formula  system  method  remark  result
O-deficient site (V_O) with 2 Cl added, close to the a-SiO<sub>2</sub>/a-InGaZnO<sub>4</sub> interface  d<sub>int</sub> = 0.8 Å (in a-InGaZnO<sub>4</sub>, from interface #1)  HSE06  one site in one model; not checked against measurements  E<sub>B</sub> (positive = exothermic binding) from 2 atomic Cl, same charge +1 on both sides of the reaction 4.22 eV
gaseous GaMe(NHMe)  name: methyl(methylamido)gallium  CCSD(T)//ωB97X-D3(BJ)  not checked against measurements  vertical ionization energy 7.34 eV; AIE 6.20 eV; vertical electron affinity (VEA) 0.79 eV; electron affinity (adiabatic) 1.25 eV; anion VDE 1.57 eV